First-principles data

1. SrCu$_{3}$SO$_{3}$ (Pm): r2SCAN+D3(BJ)-ATM (remark: doubtful: the cell and its end members may not have kept one structure) alloy formation enthalpy from the Cmmm parent compounds SrCu$_{3}$O$_{4}$ and SrCu$_{3}$S$_{4}$ 127.3 meV/atom